Computed values

LiPt4Sc5 [P4/mmm] by MACE-MPA-0 (machine-learned potential) -> formation energy from the elements -0.98 eV/atom
PtZr2S2Se4 [P3m1] by r2SCAN+D3(BJ) -> formation energy from the elements -1.30 eV/atom